Calculated properties

formula & space group & case & experiment & method & remark & result \\
\hline
hcp palladium & - & - & - & DFT-PBE & - & electronic DOS in a window of about ±0.2 eV centered on the Fermi energy 2.458 states/eV per atom; mean Fermi velocity ⟨v$_F$⟩ 2.133 10⁵ m/s \\
Cd$_4$SSe$_2$Te & P3m1, #156 & - & - & DFT-PBEsol & - & unit-cell edge length a 4.325 Å; lattice constant c 14.16 Å; density ρ 5.556 g/cm3; mean NN distance 2.615 Å \\
Ge6TeSe5 & Cm & +2.4% uniaxial strain along [001], other dimensions held & - & MACE-MPA-0 (machine-learned potential) & - & ΔE vs. the undeformed cell 2.931 meV atom⁻¹; uniaxial normal stress (compression negative) 1.075 GPa \\
W$_6$AlSiC$_4$ & P-6m2, #187 & - & - & PET-MAD-S 1.6 (machine-learned potential) & - & heat of formation 0.1 eV/atom \\
SnGe5N8 & Pm & -3.6% biaxial strain in the (001) plane & - & DFT-r2SCAN & - & average volume per atom 12 Å³/atom \\
GaSe & P63/mmc & +1% biaxial strain in the (11-20) plane & - & PET-OMAD-S (machine-learned potential) & - & ΔE vs. the undeformed cell 1.322 meV atom⁻¹; avg. in-plane stress (+ = tension) 1.060 GPa \\
BaTiO$_2$S & Pm, #6 & - & - & DFT (LDA) & doubtful & CBM effective mass 0.72 m_e \\
In$_2$GaAl$_2$Sb$_5$ & Cm, #8 & biaxially strained by -3% in the (001) plane & - & DFT-r2SCAN & - & average volume per atom 30 Å³/atom \\
PdNiGe$_2$ & P2$_1$/m, #11 & biaxially strained by +3% in the (010) plane & - & PET-OMAD-S (machine-learned potential) & - & average volume per atom 15 Å³/atom \\
Rb3CrCl6 & I4/mmm & - & - & DFT-PBEsol & - & density ρ 2.641 g/cm3; mean NN distance 2.580 Å; unit-cell edge length a 7.680 Å; lattice constant c 11.11 Å; mean distance between the Cl site and its first-shell neighbors 2.332 Å \\
ordered TiGe$_{0.5}$Si$_{1.5}$ & Aem2, #39 & in the unit cell of W$_2$GeSi$_3$ & - & DFT-PBEsol & - & electronic DOS in a window of about ±0.4 eV centered on the Fermi energy 0.766 states/eV per atom \\
strontium titanate (SrTiO$_3$) & P4/mbm, #127 & biaxially strained by +0.8% in the (110) plane & unstrained SrTiO3 (Pm-3m): density = 5.13 g/cm³ (specific gravity) & DFT-PBEsol & - & unit-cell edge length a 5.519 Å; lattice constant c 3.927 Å; density ρ 5.095 g/cm3; mean NN distance 2.112 Å; smallest first-neighbour distance of oxygen 1.939 Å; longest O bond length in the first coordination shell 1.964 Å \\
dolomite-type MgCdC$_2$O$_6$ & - & +5.4% [1-100]/[0001] shear strain & - & MACE-MPA-0 (machine-learned potential) & - & ΔE vs. the undeformed cell 3.660 meV atom⁻¹; shearing stress 2.014 GPa \\
stishovite (silica) & - & - & bulk modulus = 298 GPa (stishovite, isothermal, derived from shock data, shock Hugoniot data) & PET-OMAD-S (machine-learned potential) & - & bulk elastic modulus 281 GPa \\
Ag$_2$Ni$_2$OF$_6$ & Fd-3m, #227 & - & - & PBE+U & - & average volume per atom 12 Å³/atom \\
W4Se3Te5 & Pm & +1.5% biaxial strain in the (001) plane & - & DFT-r2SCAN & - & electronic DOS in a window of about ±0.4 eV centered on the Fermi energy 0.233 states/eV per atom \\
ordered MoS$_{1.5}$Se$_{0.5}$ & C2/m, #12 & biaxially strained by +0.8% in the (100) plane & - & PET-MAD-S 1.6+D3(BJ) (machine-learned potential) & - & average volume per atom 19 Å³/atom \\
Y$_2$FeAlO$_6$ & Fm-3m, #225 & - & - & SevenNet-l3i5 (machine-learned potential) & - & average volume per atom 11 Å³/atom \\
niobium phosphide (NbP) & I4$_1$md, #109 & biaxially strained by +1% in the (001) plane & - & DFT-PBEsol & - & out-of-plane strain ε$_⊥$ for the (001) orientation -0.823 % \\
MgSnS2 & P4/mmm & on the lattice of MgSnSe2 & - & DFT-PBEsol & - & electronic DOS in a window of about ±0.2 eV centered on the Fermi energy 0.044 states/eV per atom; G$_H$ 29.37 GPa; polycrystalline Young's modulus (Hill) 69.64 GPa; elastic stiffness constant C$_{11}$ 75.74 GPa; elastic stiffness constant C$_{12}$ 22.07 GPa; elastic stiffness constant C$_{13}$ 13.51 GPa \\
alpha-bismuth oxide & P2$_1$/c, #14 & - & band gap = 2.8 eV (α, monoclinic) & DFT-HSE06 & - & calculated electronic band gap 3.3 eV \\
ordered Sn$_{0.3125}$Ge$_{0.6875}$ & P3m1, #156 & P = 1 GPa & - & DFT-PBEsol & - & calculated electronic band gap 0.0 eV \\
In$_3$AlGa$_2$Se$_6$ & - & atomically thin sheet, +2.4% equibiaxial in-plane strain & - & DFT-PBEsol & doubtful & IP 6.0 eV \\
Au$_4$AgPdSn$_6$ & P3m1, #156 & - & - & DFT-PBE & - & electronic DOS in a window of about ±0.4 eV centered on the Fermi energy 0.365 states/eV per atom \\
SrNi$_2$Ag$_3$ & P6/mmm, #191 & - & - & MACE-MPA-0 (machine-learned potential) & - & lowest optical phonon frequency at Γ (imaginary shown as negative) 59.05 cm^-1 \\
NbWS3Te & Pm & +1% biaxial strain in the (001) plane, other dimensions held & - & optB88-vdW & doubtful & electronic DOS in a window of about ±0.4 eV centered on the Fermi energy 0.476 states/eV per atom \\
K2Tb2Mn2O7 & P-3m1 & - & - & PBE+U & - & average volume per atom 21 Å³/atom \\
NbSiC$_2$ & R3m, #160 & - & - & DFT-PBEsol & - & heat of formation 0.1 eV/atom \\
novgorodovaite (CaCH$_2$O$_3$Cl) & - & (001)-plane biaxial strain: +2%, cell clamped out of plane & - & DFT (LDA) & - & directionally averaged hole effective mass (harmonic mean) 2.931 m_e \\
InGaPAs & R3m, #160 & - & - & SevenNet-0 (machine-learned potential) & - & lowest optical phonon frequency at Γ (imaginary shown as negative) 64.38 cm^-1 \\
Heusler AuAgZn$_2$ & - & biaxially strained by +2.4% in the (001) plane & - & DFT-r2SCAN & doubtful & ΔE vs. the undeformed cell -1.297 meV atom⁻¹ \\
Hf$_3$N$_2$O$_3$ & Cmcm, #63 & - & - & rSCAN & - & directionally averaged hole effective mass (harmonic mean) 0.976 m_e \\